{"formula": "α-WSi2", "case": "spin-orbit: if heavy", "measured": "resistivity 70 μΩ cm", "xc": "the Boltzmann equation for a metal (on r2SCAN's electron-phonon coupling, with PBEsol's spin-orbit correction)", "intrinsic (phonon-limited) resistivity ρ at 300 K [μΩ·cm]": 11.38, "ρ_ph(300 K) along the best-conducting direction (r2SCAN, SOC-corrected where applicable) [μΩ·cm]": 8.92, "resistivity anisotropy ρ_max/ρ_min (r2SCAN, with any spin-orbit correction)": 1.48, "electronic mean free path ℓ at T = 300 K from r²SCAN, with any spin–orbit coupling correction included [nm]": 48.3, "Drude relaxation time at 300 K (r2SCAN, with any spin-orbit correction) [fs]": 61.4, "line resistivity at 8 nm linewidth and 300 K (square cross-section, r2SCAN with any spin-orbit coupling correction) [μΩ·cm]": 30.2}
{"formula": "Mg2Mn(CN2)3", "sg": "P6_3/mcm", "xc": "r2SCAN", "highest magnetic moment on any atom [μB]": 4.17, "μ_0M [T]": 0.00, "energy of the lowest non-ferromagnetic order relative to the ferromagnetic state [meV per magnetic atom]": -78}
{"formula": "Tl3InSb2Te2Se4(11-20)", "sg": "P3m1", "xc": "r2SCAN", "surface energy γ [J m-2]": 0.30}
{"formula": "W2RhPt3", "sg": "Pmm2", "xc": "r2SCAN", "elastic shear modulus [GPa]": 155, "tensile modulus [GPa]": 399}